Simulation summary

When a Ga atom (bonded to 4 O; 2.89 Å from the defect) at an O vacancy (charge +2; the missing O was bonded to 3 Ga; nearest metals Ga at 2.0 Å, Ga at 2.1 Å, Ga at 2.7 Å, Ga at 2.9 Å and Ga at 3.3 Å) in amorphous Ga-Zn-O with Ga:Zn = 5:1 is calculated with HSE06 on r2SCAN geometries (remark: such values missed their lab check; a learned potential made the glass; includes a lasting rearrangement of the glass), the quadrupole coupling C_Q of ⁷¹Ga is 14.9 MHz.

When a Ga atom (bonded to 5 O at 1.82 to 2.14 Å) in amorphous oxide with a metal composition of In:Ga:Zn = 1:4:1 (defect-free, quenched sample 5) is calculated with r2SCAN with semicore states (remark: such values missed their lab check; a learned potential made the glass), the quadrupole coupling C_Q of ⁷¹Ga is -15.1 MHz.

When a Ga atom (with a share of the trapped electrons; neighbours O at 1.86, 1.88 and 1.89 Å; nearest metal In at 2.74 Å; 1.31 Å from the defect) at an O vacancy with one H 3.6 Å away (charge -1; as H on metal; the missing O was bonded to 3 In and 1 Ga; the metals nearest to the vacant site are Ga at 1.3 Å, In at 1.7 Å, In at 2.6 Å, In at 2.6 Å and In at 3.7 Å) in amorphous In-Ga-O with In:Ga = 3:1 is calculated with r2SCAN (remark: such values missed their lab check; a learned potential made the glass; metals trap two of the electrons, and in HSE06 such forms are almost never as stable as charge +1), the quadrupole coupling C_Q of ⁷¹Ga is 35.8 MHz and the field-gradient asymmetry η is 0.32.

We ran r2SCAN on a Ga atom (bonded to 5 O; to 4 O without the defect; 3.07 Å from the defect) at interstitial H (charge +1; as a hydroxyl; nearest metals Ga at 2.4 Å, Ga at 2.5 Å, Ga at 2.6 Å, Ga at 2.8 Å and Ga at 3.1 Å) in amorphous In-Ga-O with In:Ga = 1:5 (remark: such values missed their lab check; a learned potential made the glass; includes a lasting rearrangement of the glass) and found that its quadrupole coupling C_Q of ⁷¹Ga is -11.2 MHz and its field-gradient asymmetry η is 0.88.

We ran r2SCAN with semicore states on a Ga atom (bonded to 4 O at 1.83 to 1.85 Å) (the lower in coupling of 2 such) in amorphous oxide with a metal composition of In:Ga:Zn = 1:3:2 (defect-free, quenched sample 8) (remark: such values missed their lab check; a learned potential made the glass) and found that its quadrupole coupling C_Q of ⁷¹Ga is 12.7 MHz.

When a Ga atom (bonded to 5 O at 1.81 to 2.07 Å) in amorphous oxide with a metal composition of In:Ga:Zn = 1:2:1 (defect-free, quenched sample 7) is calculated with LAK on r2SCAN geometries (remark: such values missed their lab check; a learned potential made the glass), the quadrupole coupling C_Q of ⁷¹Ga is 18.9 MHz.

We ran r2SCAN on a Ga atom (bonded to 6 O; 2.61 Å from the defect) at interstitial H (charge -1; as a hydroxyl; nearest metals Ga at 2.4 Å, Ga at 2.6 Å, Ga at 2.8 Å, Ga at 2.8 Å and Ga at 2.9 Å) in amorphous Ga2O3 (a-Ga2O3) (remark: such values missed their lab check; a learned potential made the glass; metals trap two of the electrons) and found that its quadrupole coupling C_Q of ⁷¹Ga is 12.8 MHz and its field-gradient asymmetry η is 0.53.

When a Ga atom (bonded to 5 O; 2.35 Å from the defect) at interstitial H (charge +1; as a hydroxyl; nearest metals Ga at 2.3 Å, Ga at 2.4 Å, In at 2.8 Å, Ga at 3.0 Å and Ga at 3.0 Å) in amorphous In-Ga-O with In:Ga = 1:2 is calculated with r2SCAN (remark: such values missed their lab check; a learned potential made the glass), the quadrupole coupling C_Q of ⁷¹Ga is 24.4 MHz and the field-gradient asymmetry η is 0.69.

When a Ga atom (bonded to 4 O; 3.71 Å from the defect) at an O vacancy holding one H (charge +1; as H on metal; the missing O was bonded to 2 Ga and 1 Zn; nearest metals Ga at 1.8 Å, Zn at 2.1 Å, Ga at 2.7 Å, Ga at 3.6 Å and Ga at 3.6 Å) in amorphous Ga-Zn oxide (Ga:Zn = 2:1) is calculated with r2SCAN (remark: such values missed their lab check; a learned potential made the glass), the quadrupole coupling C_Q of ⁷¹Ga is -15.2 MHz and the field-gradient asymmetry η is 0.89.

We ran HSE06 on r2SCAN geometries on a Ga atom (bonded to 4 O; 2.90 Å from the defect) at an O vacancy (charge +2; the missing O was bonded to 1 In and 2 Ga; nearest metals In at 2.4 Å, Ga at 2.9 Å, In at 3.3 Å, Ga at 3.4 Å and Ga at 3.5 Å) in amorphous In-Ga-O with In:Ga = 1:1 (remark: such values missed their lab check; a learned potential made the glass; includes a lasting rearrangement of the glass) and found that its quadrupole coupling C_Q of ⁷¹Ga is 27.3 MHz.

When a Ga atom (with a share of the trapped electrons; neighbours O at 1.88, 1.88 and 1.96 Å; nearest metal Zn at 2.37 Å; 1.71 Å from the defect) at an O vacancy (charge 0; the missing O was bonded to 1 Ga and 3 Zn; nearest metals Zn at 1.4 Å, Ga at 1.7 Å, Zn at 2.5 Å, Zn at 2.7 Å and Zn at 2.8 Å) in amorphous Ga-Zn-O with Ga:Zn = 1:2 is calculated with LAK on r2SCAN geometries (remark: such values missed their lab check; a learned potential made the glass; the sign means little, as η is near 1), the quadrupole coupling C_Q of ⁷¹Ga is -19.7 MHz and the field-gradient asymmetry η is 0.91.

When a Ga atom (bonded to 5 O at 1.83 to 2.12 Å) in amorphous Ga-Zn oxide (Ga:Zn = 1:1) (defect-free, quenched sample 3) is calculated with r2SCAN with semicore states (remark: such values missed their lab check; a learned potential made the glass), the quadrupole coupling C_Q of ⁷¹Ga is 15.4 MHz.

We ran LAK on r2SCAN geometries on a Ga atom (bonded to 4 O; 3.65 Å from the defect) at interstitial H (charge -1; as H on metal; nearest metals In at 1.9 Å, In at 2.0 Å, Ga at 3.0 Å, Ga at 3.2 Å and In at 3.4 Å) in amorphous oxide with a metal composition of In:Ga:Zn = 2:3:1 (remark: such values missed their lab check; a learned potential made the glass; the structure isn't a minimum in HSE06; usually not the lowest form at this charge) and found that its quadrupole coupling C_Q of ⁷¹Ga is 12.5 MHz.

We ran HSE06 on r2SCAN geometries on a Ga atom (bonded to 4 O; 2.30 Å from the defect) at interstitial H (charge -1; as a hydroxyl; nearest metals Ga at 2.3 Å, Zn at 2.6 Å, Ga at 2.6 Å, In at 2.8 Å and In at 2.8 Å) in amorphous oxide with a metal composition of In:Ga:Zn = 2:1:3 (remark: such values missed their lab check; a learned potential made the glass; metals trap two of the electrons, and in HSE06 such forms are almost never as stable as charge +1; includes a lasting rearrangement of the glass) and found that its quadrupole coupling C_Q of ⁷¹Ga is -7.0 MHz.

We ran LAK on r2SCAN geometries on a Ga atom (bonded to 5 O; 3.90 Å from the defect) at an O vacancy holding one H (charge -1; as H on metal; the missing O was bonded to 2 In and 1 Ga; nearest metals Ga at 1.9 Å, In at 2.1 Å, In at 2.3 Å, In at 3.2 Å and Ga at 3.3 Å) in amorphous In-Ga-O with In:Ga = 2:1 (remark: such values missed their lab check; a learned potential made the glass; metals trap two of the electrons, and in HSE06 such forms are almost never as stable as charge +1) and found that its quadrupole coupling C_Q of ⁷¹Ga is -11.9 MHz.

When a Ga atom (bonded to 3 O and 1 H; to 4 O without the defect; 1.68 Å from the defect) at an O vacancy holding two H (charge 0; as two H on metals; the missing O was bonded to 2 Ga and 1 Zn; nearest metals Ga at 1.8 Å, Ga at 1.9 Å, Zn at 2.5 Å, Ga at 2.6 Å and Zn at 3.2 Å) in amorphous oxide with a metal composition of In:Ga:Zn = 1:3:6 is calculated with HSE06 on r2SCAN geometries (remark: such values missed their lab check; a learned potential made the glass), the quadrupole coupling C_Q of ⁷¹Ga is 21.0 MHz.

We ran HSE06 on r2SCAN geometries on a Ga atom (bonded to 5 O; 3.30 Å from the defect) at interstitial H (charge +1; as a hydroxyl; nearest metals Ga at 2.4 Å, Zn at 2.5 Å, In at 2.9 Å, Zn at 3.0 Å and Ga at 3.3 Å) in amorphous phase of InGaZnO4 (3 K/ps quench) (remark: such values missed their lab check; a learned potential made the glass) and found that its quadrupole coupling C_Q of ⁷¹Ga is 17.9 MHz.

We ran HSE06 on r2SCAN geometries on a Ga atom (bonded to 4 O; 3.17 Å from the defect) at interstitial H (charge -1; as H on metal; nearest metals In at 1.8 Å, In at 1.9 Å, Zn at 3.0 Å, In at 3.2 Å and Ga at 3.2 Å) in amorphous oxide with a metal composition of In:Ga:Zn = 3:2:1 (remark: such values missed their lab check; a learned potential made the glass; usually not the lowest form at this charge; includes a lasting rearrangement of the glass) and found that its quadrupole coupling C_Q of ⁷¹Ga is -16.8 MHz.